DFT results

Ba₈Ca (I4/mmm, #139) / r²SCAN+rVV10 / formation enthalpy: 0.0 eV/atom
Ni₂SnZr₂ (P4₂/mnm, #136), (100) surface, d_slab = 14.0 Å / HSEsol / workfunction: 3.6 eV
Hf2PtNiSi2 (R3m), (11-20) surface, 10.4 Å film / DFT (r2SCAN) / VBM depth below vacuum: 4.1 eV
Ba6NiAu (P-31c) / hybrid DFT (HSE06) (remark: doubtful: it includes the strain energy of another functional's geometry) / formation enthalpy: -0.2 eV/atom
Cu₂HfTi₃ (P4mm, #99), (110) surface, d_slab = 6.3 Å / DFT (PBEsol) / workfunction: 4.0 eV
D022 Ga₃Hf (I4/mmm, #139), indium atom occupying a gallium lattice site (In_Ga) (site 2 of 2), 1 out of 27 / DFT (r2SCAN) / mean density of states in a window of roughly ±0.4 eV centred on EF: 0.254 states/eV per atom
SSb₃Sc₅ (P-31m, #162), nitrogen atom occupying a sulfur lattice site (N_S), 1 out of 6 / r²SCAN+SOC (remark: doubtful: it includes the strain energy of another functional's geometry) / energy of substitution: 0.6 eV
RhPd8 (I4/mmm), neutral H interstitial, 27-atom cell, Rh-rich / vdW-DF-cx (remark: doubtful: it includes the strain energy of another functional's geometry) / energy of formation: -0.3 eV
Al₅Ga₃P₈ (Amm2, #38) / DFT (r2SCAN) / lattice parameter a: 3.870 Å / cell parameter along the b axis: 7.739 Å / lattice parameter c: 21.85 Å
AlGa4Sb3Se3 (Pmm2) / MS2 (remark: doubtful: it includes the strain energy of another functional's geometry) / E_mix (ref. Al₅Sb₃Se₃ and Ga₅Sb₃Se₃, both Pmm2): 27.46 meV atom⁻¹
CHf₂NZr₂ (Cmmm, #65) / DFT (r2SCAN) / mean density of states in a window of roughly ±0.4 eV centred on EF: 0.483 states/eV per atom
Al₄Ga₂PdY (P4/mmm, #123), neutral antisite aluminum on the yttrium sublattice (Al_Y), 32-atom supercell, referenced to the pure elements / DFT (PBEsol) / energy of formation: 3.4 eV
Pb₄S₄Se₃Sn₃ (Cm, #8), antimony atom occupying a sulfur lattice site (Sb_S) (site 3 of 4), 1 out of 12 / DFT (r2SCAN) / calculated gap between the highest occupied and lowest unoccupied levels: 0.000 eV
B₂CaPt₆ (P6/mmm, #191), (10-11) surface, d_slab = 10.8 Å / DFT (PBEsol) / specific surface energy: 1.8 J m-2
Cl₆Cs₂Se (Fm-3m, #225), neutral native selenium interstitial (Seᵢ), 36-atom supercell, referenced to the pure elements / r²SCAN+D3(BJ)-ATM (remark: doubtful: it includes the strain energy of another functional's geometry) / energy of formation: 1.0 eV
HfMoN₂ (Pnma, #62) / DFT (PBEsol) / volume per atom: 11 A^3/atom